OH-terminated α-cristobalite SiO₂(101) with 4.9 OH nm⁻² as single silanols, reaction O-H* + Nb(NtBu)(NEt2)3 → O-Nb(NtBu)(NEt2)2* + HNEt2 (first ligand exchange), 1.63 nm² cell by HSE06-D3(BJ)//r²SCAN+rVV10 (remark: not checked against measurements) => adsorption energy before reaction (negative if bound) -1.38 eV, reaction energy (from the separated reactants to the separated products) -1.70 eV, reaction energy (from the separated reactants to the separated products, at the best site found) -1.85 eV, reaction energy (from the separated reactants to the adsorbed products, before desorption) -1.98 eV, desorption energy of the gaseous product 0.29 eV